Calculated properties

- MoSbF6 [P-3]: DFT-LDA (remark: not the ground state; doubtful: the cells may be in different spin or electronic states, so their differences needn't come from the stated change) net spin moment 0.3 Bohr magnetons per atom
- HfTi2SnS8 [P3m1]: SCAN+rVV10 harmonic average of the effective mass of holes over crystal directions 0.274 m_0
- Pb3ZrTi2O9 [P4/mmm], under an applied pressure of 1.5 GPa: r²SCAN harmonic average of the effective mass of holes over crystal directions 0.459 m_0
- Mn2CoInN [P4/mmm]: SCAN (remark: doubtful) formation energy per atom -0.2 eV/atom